Simulation summary

[r2SCAN + Kubo-Greenwood on PBEsol geometries] ZrN (Fm-3m), randomly distributed substitutional Mo on Zr sites, 6% of Zr sites, equivalent to 2.9 per 100 total lattice sites, no thermal vibrations, isotropic average: ρ0 = 27.2 μΩ cm, specific residual resistivity of the defects ρ0/c = 9.4 μΩ cm per % of sites
[r2SCAN + Kubo-Greenwood on PBEsol geometries] Ta36Al54C10 in amorphous form, melt-quench model, fixed atomic positions (remark: this method missed its lab check on glasses; a learned potential made the glass): ρ_res = 194 μΩ cm
[PBEsol + Kubo-Greenwood] Ni3Al (Pm-3m), randomly distributed Ni vacancies, defect site fraction 5.8/100 overall, 8% on Ni sites, FM initial guess, static ions, mean over x, y and z, σ = σ_↑ + σ_↓ (remark: spin mixing could raise it; spin-orbit coupling, which is left out, would probably raise it; any ferromagnetism of this host is weak, and may not be real): ρ0 = 38.7 μΩ cm, specific residual resistivity of the defects ρ0/c = 6.7 μΩ cm per % of sites
[LDA + Kubo-Greenwood on PBEsol geometries] Ru (P63/mmc), randomly placed Mg atoms on Ru sites, 6.2 per 100 lattice sites, atoms at rest, averaged over directions: ρ0 = 37.2 μΩ cm, specific residual resistivity of the defects ρ0/c = 6.0 μΩ cm per % of sites
[r2SCAN + Kubo-Greenwood on PBEsol geometries] Ti45B30N25 in amorphous form, melt-quench model, fixed atomic positions (remark: this method missed its lab check on glasses; some light atoms bonded to each other; a learned potential made the glass): ρ_res = 235 μΩ cm
[LDA + Kubo-Greenwood on PBEsol geometries] CoSi2 (Fm-3m), randomly placed Si vacancies, 12.1 per 100 lattice sites, or 18% of the Si sites, begun with parallel moments, atoms at rest, averaged over directions, two spin channels in parallel (remark: spin mixing could raise it; the true value may be far higher, owing to localization; the lattice partly rebuilt itself on relaxing; a cell changed shape, which a film might not allow; not fully relaxed): ρ0 = 261 μΩ cm, specific residual resistivity of the defects ρ0/c = 22 μΩ cm per % of sites
[r2SCAN + Kubo-Greenwood on PBEsol geometries] Ru36Ta54N10 in amorphous form, melt-quench model, fixed atomic positions (remark: this method missed its lab check on glasses; a learned potential made the glass): ρ_res = 169 μΩ cm
[r2SCAN + Kubo-Greenwood on PBEsol geometries] Ti54Al36O10 in amorphous form, melt-quench model, fixed atomic positions (remark: this method missed its lab check on glasses; a learned potential made the glass): ρ_res = 214 μΩ cm
[LDA + Kubo-Greenwood on PBEsol geometries] TiSi2 (Fddd), randomly distributed substitutional Ta on Ti sites, 9% of Ti sites, equivalent to 2.9 per 100 total lattice sites, no thermal vibrations, isotropic average (remark: the extrapolation to zero broadening is over 20% unsure; may be somewhat high, as the method gives the perfect crystal a resistivity too): ρ0 = 4.5 μΩ cm, specific residual resistivity of the defects ρ0/c = 1.6 μΩ cm per % of sites
[r2SCAN + Kubo-Greenwood on PBEsol geometries] YAl (Cmcm), site-exchange disorder, long-range order parameter S = 0.75, with 1 fully ordered and 0 fully disordered, static lattice, directionally averaged (remark: not checked against measurements; even the perfect host changes shape in PBEsol, so it may not keep this structure; the lattice partly rebuilt itself on relaxing; a cell changed shape, which a film might not allow): ρ0 = 192 μΩ cm
[PBEsol + Kubo-Greenwood] Al (Fm-3m), randomly distributed substitutional Ag on Al sites, defect-to-lattice-site ratio 12.0:100, frozen ions, orientationally averaged: ρ0 = 9.9 μΩ cm, specific residual resistivity of the defects ρ0/c = 0.82 μΩ cm per % of sites
[r2SCAN + Kubo-Greenwood on PBEsol geometries] Rh (Fm-3m), randomly distributed substitutional Cu on Rh sites, defect-to-lattice-site ratio 2.9:100, frozen ions, orientationally averaged: ρ0 = 7.4 μΩ cm, specific residual resistivity of the defects ρ0/c = 2.6 μΩ cm per % of sites
[PBEsol + Kubo-Greenwood] CuAl2 (I4/mcm), randomly distributed substitutional Ag on Al sites, 4% of Al sites, equivalent to 2.9 per 100 total lattice sites, no thermal vibrations, isotropic average: ρ0 = 8.5 μΩ cm, specific residual resistivity of the defects ρ0/c = 3.0 μΩ cm per % of sites
[r2SCAN + Kubo-Greenwood on PBEsol geometries] Ti30Al45N25 in amorphous form, melt-quench model, fixed atomic positions (remark: this method missed its lab check on glasses; its elements have begun to separate, so it may depend on the cell's size; a learned potential made the glass): ρ_res = 197 μΩ cm
[LDA + Kubo-Greenwood on PBEsol geometries] CuAl (C2/m), randomly distributed substitutional F on Cu sites, 12% of Cu sites, equivalent to 6.0 per 100 total lattice sites, no thermal vibrations, isotropic average (remark: many defects may have changed form on relaxing): ρ0 = 65.3 μΩ cm, specific residual resistivity of the defects ρ0/c = 11 μΩ cm per % of sites
[r2SCAN + Kubo-Greenwood on PBEsol geometries] Ti45Si30C25 in amorphous form, melt-quench model, fixed atomic positions (remark: this method missed its lab check on glasses; some light atoms bonded to each other; a learned potential made the glass): ρ_res = 206 μΩ cm
[LDA + Kubo-Greenwood on PBEsol geometries] W (Im-3m), randomly distributed substitutional Mg on W sites, defect-to-lattice-site ratio 6.0:100, frozen ions, orientationally averaged (remark: spin-orbit coupling, which is left out, would probably raise it): ρ0 = 41.9 μΩ cm, specific residual resistivity of the defects ρ0/c = 7.0 μΩ cm per % of sites
[PBEsol + Kubo-Greenwood] V3Si in amorphous form, melt-quenched, collinear FM start, phonons neglected, parallel-resistor sum over the spin channels (remark: this method missed its lab check on glasses; spin mixing could raise it; a learned potential made the glass): ρ_res = 156 μΩ cm
[r2SCAN + Kubo-Greenwood on PBEsol geometries] Ru36Ta24C40 in amorphous form, melt-quench model, fixed atomic positions (remark: this method missed its lab check on glasses; some light atoms bonded to each other; a learned potential made the glass): ρ_res = 217 μΩ cm
[r2SCAN + Kubo-Greenwood on PBEsol geometries] Ta54N36O10 in amorphous form, melt-quench model, fixed atomic positions (remark: this method missed its lab check on glasses; the true value may be far higher, owing to localization; a learned potential made the glass): ρ_res = 314 μΩ cm
[LDA + Kubo-Greenwood on PBEsol geometries] Ru50Ta50 in amorphous form, melt-quench model, fixed atomic positions (remark: the same calculation in r2SCAN missed its lab check on glasses; a learned potential made the glass): ρ_res = 139 μΩ cm
[r2SCAN + Kubo-Greenwood on PBEsol geometries] Al3Sc (Pm-3m), randomly placed Ni atoms on Al sites, 2.9 per 100 lattice sites, or 4% of the Al sites, atoms at rest, averaged over directions: ρ0 = 26.4 μΩ cm, specific residual resistivity of the defects ρ0/c = 9.2 μΩ cm per % of sites
[r2SCAN + Kubo-Greenwood on PBEsol geometries] NiSi2 (Fm-3m), randomly distributed substitutional Cl on Si sites, 4% of Si sites, equivalent to 2.9 per 100 total lattice sites, no thermal vibrations, isotropic average (remark: many defects may have changed form on relaxing): ρ0 = 68.6 μΩ cm, specific residual resistivity of the defects ρ0/c = 24 μΩ cm per % of sites
[LDA + Kubo-Greenwood on PBEsol geometries] FeSi2 (P4/mmm), randomly placed Si atoms on Fe sites, 6.2 per 100 lattice sites, or 19% of the Fe sites, begun with parallel moments, atoms at rest, averaged over directions, two spin channels in parallel (remark: spin mixing could raise it; the true value may be far higher, owing to localization; the host has few or slow carriers, so it may be off severalfold; a cell changed shape, which a film might not allow): ρ0 = 270 μΩ cm, specific residual resistivity of the defects ρ0/c = 43 μΩ cm per % of sites
[r2SCAN + Kubo-Greenwood on PBEsol geometries] Ti60N15O25 in amorphous form, melt-quench model, fixed atomic positions (remark: this method missed its lab check on glasses; a learned potential made the glass): ρ_res = 259 μΩ cm
[LDA + Kubo-Greenwood on PBEsol geometries] Ru2Al3 (I4/mmm), randomly distributed substitutional Cl on Al sites, 10% of Al sites, equivalent to 6.0 per 100 total lattice sites, no thermal vibrations, isotropic average: ρ0 = 247 μΩ cm, specific residual resistivity of the defects ρ0/c = 41 μΩ cm per % of sites
[r2SCAN + Kubo-Greenwood on PBEsol geometries] Ta (Im-3m), randomly distributed substitutional Ar on Ta sites, defect-to-lattice-site ratio 6.0:100, frozen ions, orientationally averaged (remark: many defects may have changed form on relaxing): ρ0 = 47.1 μΩ cm, specific residual resistivity of the defects ρ0/c = 7.9 μΩ cm per % of sites
[r2SCAN + Kubo-Greenwood on PBEsol geometries] Ta30Si45C25 in amorphous form, melt-quench model, fixed atomic positions (remark: this method missed its lab check on glasses; glasses richer in Si come out far too low; some light atoms bonded to each other; not fully relaxed; a learned potential made the glass): ρ_res = 208 μΩ cm
[r2SCAN + Kubo-Greenwood on PBEsol geometries] Ir (Fm-3m), randomly distributed substitutional Zn on Ir sites, defect-to-lattice-site ratio 5.8:100, frozen ions, orientationally averaged: ρ0 = 23.6 μΩ cm, specific residual resistivity of the defects ρ0/c = 4.1 μΩ cm per % of sites
[PBEsol + Kubo-Greenwood] Mo3Si (Pm-3n), randomly placed interstitial N atoms, 6.2 per 100 lattice sites, atoms at rest, averaged over directions (remark: not checked against measurements): ρ0 = 70.6 μΩ cm, specific residual resistivity of the defects ρ0/c = 11 μΩ cm per % of sites
[r2SCAN + Kubo-Greenwood on PBEsol geometries] Ru36W24C40 in amorphous form, melt-quench model, fixed atomic positions (remark: this method missed its lab check on glasses; some light atoms bonded to each other; not fully relaxed; a learned potential made the glass): ρ_res = 188 μΩ cm
[LDA + Kubo-Greenwood on PBEsol geometries] amorphous Ru50W50, melt-quenched, atoms at rest (remark: the same calculation in r2SCAN missed its lab check on glasses; a learned potential made the glass): ρ_res = 113 μΩ cm